DFT results

| formula | symmetry | system | method | remark | result |
|---|---|---|---|---|---|
| VRuMo2O10 | P4, No. 75 | neutral vacancy on the O sublattice (next to 1 V), relative to the pure elements, supercell of 28 atoms | HSE06 | doubtful: it includes the strain energy of another functional's geometry | defect formation energy 2.4 eV |
| (110) CaLaYAg surface | P4mm, No. 99 | thickness t = 7.7 Å | HSE06 | - | density of states within about 0.2 eV of the Fermi level 0.820 states/eV per atom |
| TiV5Mn4 | P4/mmm, No. 123 | - | HSE06 | doubtful: it includes the strain energy of another functional's geometry | energy of formation 0.4 eV per atom |
| (110) Mg4ZnIn5 surface | P4/mmm, No. 123 | thickness t = 8.9 Å | BEEF-vdW | - | density of states within about 0.2 eV of the Fermi level 0.440 states/eV per atom |
| Ba3Zn2Sn2 | C2/m, No. 12 | substitutional Sr impurity at the Ba site (8-fold site), 1/12 substitution | HSE06 | doubtful: it includes the strain energy of another functional's geometry | substitution energy 0.1 eV |
| Ti2Ru3Ni2Al3 | C2/m | (110) surface, 8.0 Å film | LDA | - | density of states within about 0.2 eV of the Fermi level 0.546 states/eV per atom |
| Sr2Ag6Sn | - | (10-10) surface slab, ca. 10 Å thick, in the ordered crystal's own setting | r2SCAN | - | work function 2.9 eV |
| TiSi4C5 | I-4, No. 82 | - | HSE06 | - | lattice constant a 6.984 Å; lattice constant c 4.436 Å |
| BaSrMgAs2 | Cmc21 | (100) surface, 6.8 Å film | HSE06 | - | ionization potential 3.7 eV |
| LuPdSi | Fdd2, No. 43 | - | PET-MAD-S 1.6 (machine-learned potential) | - | volume 19 Å³ per atom |
| IrCo3 | P-6m2 | - | MACE-MPA-0 (machine-learned potential) | - | volume 12 Å³ per atom |
| Rb2BaSn2Se4 | C2/m | (010) surface, 8.5 Å film | TASK | - | theoretical smallest direct gap 2.102 eV |
| Ti3MoC3 | Cmcm, No. 63 | - | BEEF-vdW | - | density of states within about 0.4 eV of the Fermi level 0.399 states/eV per atom |
| ScNi4Cu | F-43m | - | OFR2 | - | density of states within about 0.4 eV of the Fermi level 0.955 states/eV per atom |
| Zr3Ir2NiZnAl2 | Cm, No. 8 | - | LDA | - | density of states within about 0.4 eV of the Fermi level 0.586 states/eV per atom |
| LiO2Cl | - | S substituting for Cl in a sheet, 1 in 8 | r2SCAN | doubtful | electron affinity 2.8 eV |
| V2FeIr9 | P4/mmm, No. 123 | - | BEEF-vdW | not the ground state | density of states within about 0.4 eV of the Fermi level 0.771 states/eV per atom; spin polarisation near the Fermi level 4.06 %; largest spin moment on one atom 2.786 μB |
| LaRh2NiB | P2/m, No. 10 | substitutional Fe impurity at the Ni site, 1/6 substitution | PBEsol | - | substitution energy 0.8 eV |
| Al5As3Sb2 | R3m | - | HISS+SOC | - | mean electron mass 0.33 electron masses |
| (101) U2N2Te surface | I4/mmm, No. 139 | thickness t = 7.3 Å | PBEsol | - | net moment 0.8 μB per atom |
| HgZn4S2Te3 | Cm | (010) surface, 8.3 Å film | vdW-DF3-opt1 | doubtful: it includes the strain energy of another functional's geometry | surface energy 0.4 J/m² |
| Mg3Cd2ZnSe6 | P3m1 | As substituting for Se (next to 1 Mg and 3 Zn), 1 in 24 | r2SCAN | - | lattice constant a 4.232 Å; lattice constant c 20.58 Å; mean distance from the doped site to its 4 nearest neighbours 2.555 Å; change in volume per atom 0.162 % |
| GaB5P6 | Cm | - | mTASK | - | theoretical widest gap near the Fermi level 0.706 eV; theoretical gap between filled and empty levels 0.706 eV |
| SrCaMg4Al4N8 | P1, No. 1 | - | HSE06 | - | onset of strong absorption (10 per μm) 4.647 eV; reflectance at 589 nm 13.18 %; refractive index at 589 nm 2.140; extinction coefficient at 589 nm 0.000; refractive index at 193 nm 2.487; extinction coefficient at 193 nm 1.084 |